Computed values

BCsF₆Rb₂ (P4̄m2); HSE06 hybrid DFT; theoretical min. direct gap 5.93 eV
RhSbTh (F4̄3m); optB86b-vdW; total magnetic moment per atom 0.00 μB/atom
AlB₂GaO₆ (C2); r2SCAN meta-GGA; density ρ 4.32 g/cm3; formation energy with respect to competing phases 3 meV/atom; cohesive energy E_c 6.23 eV/atom
Ho₂PoS₂ (Immm); r²SCAN+rVV10; cell volume per atom 30.1 Å^3/atom
GdNi (Cmcm); r2SCAN meta-GGA; theoretical bandgap 0.00 eV
Cl₄MnPb (I4₁/a); r²SCAN+U; heat of formation -1.48 eV/atom
Ir₃Pd₂Th₃ (Cmcm); r2SCAN meta-GGA; total magnetic moment per atom 0.00 μB/atom
AgLuSe₂ (P2₁2₁2₁); r²SCAN+rVV10; density ρ 7.80 g/cm3; formation energy with respect to competing phases 7 meV/atom; cohesive energy E_c 4.64 eV/atom; vs measured: density = 7.64 g/cm³ (orthorhombic, AgErSe2 type, X-ray density)
BaCs₂F₆Sn (R3); HSE06 hybrid DFT; theoretical min. direct gap 5.56 eV
Eu₂Ni₃Si₅ (Ibam); GGA-PBE; heat of formation -0.69 eV/atom
MnO₄P (C2/c); r²SCAN+U; cell volume per atom 11.0 Å^3/atom
Mn11Fe2Al2Si3 (I-4m2); r2SCAN meta-GGA; total magnetic moment per atom 0.35 μB/atom
HfRu₁₁ (P6̄2m); r2SCAN meta-GGA; cell volume per atom 14.0 Å^3/atom
Na2ZnSiS4 (Pc); HSEsol; total magnetic moment per atom 0.00 μB/atom
Ac₃As₄Ba₂ (R3̄m); r2SCAN meta-GGA; modulus of volume elasticity 27 GPa; shear modulus 10 GPa; modulus of elasticity 28 GPa
BaCu₂O₃ (Pmma); r²SCAN+rVV10; maximum local magnetic moment 0.55 Bohr magnetons; saturation magnetization 0.00 T
YbLu2O4 (Fd-3m); r²SCANh; total magnetic moment per atom 0.00 μB/atom
Br₃CsMg (P6₃/mmc); r²SCAN+rVV10; cell volume per atom 31.8 Å^3/atom
Tl3PO4 (P63); r2SCAN meta-GGA; total magnetic moment per atom 0.00 μB/atom
Fe₃Li₄NiO₈ (P2/m); r2SCAN meta-GGA; density ρ 4.52 g/cm3; cohesive energy E_c 4.77 eV/atom
Br₃KMg (Pnma); GGA-PBE; cell volume per atom 30.1 Å^3/atom
Co₅Cu₂Y₁₂ (Imm2); r2SCAN meta-GGA; cell volume per atom 23.8 Å^3/atom
As₄Co₄InK (P4/mmm); r2SCAN meta-GGA; heat of formation -0.20 eV/atom
double perovskite Cs₂EuF₆Na; r2SCAN meta-GGA; shear modulus 19.7 GPa; modulus of elasticity 50 GPa